Calculated properties

* Ti2MoAl8Ni (space group P3m1): HSE06 hybrid DFT (remark: doubtful: it includes the strain energy of another functional's geometry) E_f -0.31 eV per atom